First-principles data

A (100)-oriented surface of titanium orthosilicate (TiSiO4) in P-421m (8.7-Å-thick slab) was studied in hybrid DFT (HSE06), where its calculated minimum direct band gap equals 3.896 eV.
Ag2CuAl2 in Fmmm was studied in N12, where its density of states within about 0.4 eV of the Fermi energy equals 0.346 states/eV per atom.
Within DFT (PBEsol), a neutral vacant Pt site in PtCu6 in I4/mmm (35-atom simulation cell) is found to have a density of states within about 0.4 eV of the Fermi energy of 0.360 states/eV per atom.
A neutral vacant Al site (next to 6 Al, 2 Cu and 4 Mo) in Mo4NiCuAl10 in Pmmm (vs. pure elements, 32 atoms/cell) was studied in DFT (PBEsol), where its defect formation enthalpy ΔHf equals 3.06 eV.
Sc substituting for La in LaMnF5 in C2/c (1 in 4) was studied in DFT (r2SCAN) (remark: not the ground state), where its total spin magnetic moment of the cell equals 20 μB and its maximum atom-resolved spin moment equals 4.408 μB.
Within r2SCAN+D3(BJ), substitutional Ir on the Hf site in hafnium trisulfide (HfS3) in P21/m (12.5% Ir substitution) is found to have a calculated max. energy gap near EF of 1.105 eV and a calculated highest occupied to lowest unoccupied eigenvalue gap of 0.087 eV. When undoped HfS3 (ZrSe3 type, P21/m) is measured, the optical gap is 2.8 eV (optical absorption).
HfZr2TiSi4O16 in P-4m2 was studied in DFT (PBEsol), where its formation energy per atom equals -3.18 eV/atom.
Within hybrid DFT (HSE06), substitutional Sc on the Hf site in HfNiCuIn in P-3m1 (1 in every 8 substituted) is found to have a density of states within about 0.4 eV of the Fermi energy of 0.398 states/eV per atom.
Substitutional Se on the F site in a sheet of uranyl fluoride (UO2F2) (1 in every 14 substituted) was studied in hybrid DFT (HSE06) (remark: doubtful: the result may have an error that comes from the set-up or the analysis), where its conduction band minimum below the vacuum level equals 6.86 eV.
Within DFT (r2SCAN), Sc2PBi in R3m is found to have a volume per atom of 22.6 Å³ per atom.
A neutral Pt vacancy in NbMo5Pt2 in P-4m2 (32-atom cell, from the pure elements) was studied in hybrid DFT (HSE06) (remark: doubtful: it includes the strain energy of another functional's geometry), where its defect formation enthalpy ΔHf equals 3.95 eV.
Within DFT (r2SCAN), ordered LaSe0.5S1.5 in Pc (remark: doubtful) is found to have a hole conductivity effective mass (directional harmonic mean) of 0.332 m0.
Within DFT (LDA), Ti2Sn2SSe7 in P3m1 is found to have a calculated highest occupied to lowest unoccupied eigenvalue gap of 0.000 eV.
a Ti3ZnAl2(101) slab in P4/mmm (10.8-Å-thick slab) was studied in DFT (PBEsol), where its density of states within about 0.2 eV of the Fermi energy equals 1.044 states/eV per atom.
A neutral Se vacancy (site 2 of 3) in a sheet of HfSnSSe3 (24-atom cell) was studied in hybrid DFT (HSE06), where its thickness t measured between outermost atomic centres equals 3.653 angstrom, its mean outward displacement of first-shell atoms from the defect site equals 0.195 angstrom and its largest displacement magnitude among host-lattice atoms equals 0.688 angstrom.
Within BLYP, a (001)-cut slab of Ba2LaO3 (slab thickness of about 12 Å, indexed in the ordered cell, Ba atoms nearest the surface replaced with Sr) is found to have a work function φ of 0.55 eV.
Within DFT (LDA), Ag4Cu in C2/m (remark: doubtful: it includes the strain energy of another functional's geometry) is found to have a formation energy per atom of 0.07 eV/atom.
Within DFT (PBEsol), a neutral C-on-N antisite defect (site 3 of 3) in Zr8C3N4 in C2/m (vs. pure elements, 30 atoms/cell) is found to have a defect formation enthalpy ΔHf of 1.99 eV.
A neutral Li vacancy in LiBa2PtO6 in Fm-3m (40-atom cell, from the pure elements) was studied in optB88-vdW (remark: doubtful: it includes the strain energy of another functional's geometry), where its defect formation enthalpy ΔHf equals 4.94 eV.
a BaRhIrSn2(100) slab in P4/nmm (4.6-Å-thick slab) was studied in vdW-DF-cx, where its work function φ equals 3.02 eV.
a Cu2HgGeSSe3(010) slab in Cm (4.0-Å-thick slab) was studied in hybrid DFT (HSE06), where its conduction band minimum below the vacuum level equals 4.38 eV.
Within DFT (LDA), Sn4Cd2Te5S in Cmmm is found to have a formation energy per atom of -0.30 eV/atom.
Substitutional Te on the Se site (site 1 of 2) in AuBiOSe in P21 (1 in every 8 substituted) was studied in hybrid DFT (HSE06) (remark: doubtful: it includes the strain energy of another functional's geometry), where its energy of substitution equals 0.29 eV.
Within OFR2, a neutral vacant Zr site in ScZrRu2 in Fm-3m (vs. pure elements, 32 atoms/cell) (remark: doubtful: it includes the strain energy of another functional's geometry) is found to have a defect formation enthalpy ΔHf of 5.86 eV.
Within MACE-MPA-0 (machine-learned potential), a NiPS(010) slab in P21/c (5.5-Å-thick slab) is found to have a surface formation energy of 0.44 J m-2.
Mg2CdHgSe4 in Cm was studied in PET-OMat-S (machine-learned potential), where its frequency of the lowest Γ-point optical mode (negative values denote imaginary frequencies) equals 27.82 cm⁻¹.
Within DFT (PBEsol), substitutional Pd on the Ni site (11-fold site) in YNi2Zn in Pmma (25% Pd substitution) is found to have a density of states within about 0.4 eV of the Fermi energy of 0.690 states/eV per atom.
B2 RuAl in Pm-3m was studied in rev-vdW-DF2, where its density of states within about 0.4 eV of the Fermi energy equals 0.764 states/eV per atom.
Within hybrid DFT (HSE06), Y substituting for Ca in K2NiF4-type Ca2SiO4 in I4/mmm (1 in 10) is found to have a calculated max. energy gap near EF of 5.511 eV and a calculated highest occupied to lowest unoccupied eigenvalue gap of 0.000 eV.
Within SevenNet-l3i5 (machine-learned potential), Cd3BPO7 in Cm is found to have a formation energy per atom of -1.78 eV/atom.
Within DFT (r2SCAN), TiMnO4 in P21/c is found to have an a-axis length of 5.354 angstrom, a b lattice parameter of 4.508 angstrom and a c-axis length of 5.333 angstrom.
a RhPdGa(110) slab in I4mm (12.3-Å-thick slab) was studied in hybrid DFT (HSE06), where its density of states within about 0.2 eV of the Fermi energy equals 0.391 states/eV per atom.